Computed values

compound  case  theory  work function φ [eV]
LaCuAl3  (100) film, about 8 Å thick  DFT-LDA  4.10